Calculated properties

RuO4 adsorbed on Ru(0001) precovered with 5.9 CH3 per nm², 1.02 nm² cell by rev-vdW-DF2 (remark: this method missed its lab check on clean surfaces; an adsorbed state may be short-lived; it may split as it lands; a ligand has nearly left the adsorbed molecule) → ΔE_ads relative to the clean surface (positive = weaker adsorption) 0.91 eV
chd adsorbed on Mo(110) precovered with 8.0 Cl per nm², 1.12 nm² cell, chd: 1,3-cyclohexadiene by rev-vdW-DF2 (remark: this method missed its lab check on clean surfaces; it binds differently on the clean surface) → ΔE_ads relative to the clean surface (positive = weaker adsorption) 2.28 eV
H2 adsorbed on Ir(211) precovered with 9.1 H per nm², 1.09 nm² cell by r2SCAN+rVV10//rev-vdW-DF2 (remark: the same calculation in rev-vdW-DF2 missed its lab check on clean surfaces; an adsorbed state may be short-lived; it may split as it lands) → ΔE_ads relative to the clean surface (positive = weaker adsorption) 0.00 eV
atomic H adsorbed on Ni/Si-terminated NiSi(111) precovered with 1.9 dmap per nm², 1.54 nm² cell, dmap: 1-dimethylamino-2-propoxide by optB88-vdW//rev-vdW-DF2 (remark: the same calculation in rev-vdW-DF2 missed its lab check on clean surfaces; the layer rearranges into a lower form than its reference; the clean surface's cell may differ in width) → ΔE_ads relative to the clean surface (positive = weaker adsorption) 0.00 eV
N2 adsorbed on Rh(111) precovered with 2.5 Me-amd per nm², 1.57 nm² cell, Me-amd: N,N'-dimethylacetamidinate by r2SCAN+rVV10//rev-vdW-DF2 (remark: the same calculation in rev-vdW-DF2 missed its lab check on clean surfaces; the slab's lower magnetic state isn't used; the clean surface's cell may differ in width) → ΔE_ads relative to the clean surface (positive = weaker adsorption) -0.05 eV